* Ru3V5 (space group Cmmm, no. 65): r²SCAN wavelength (dip in reflectance) 610 nm, reflectance (dip in reflectance) 59 %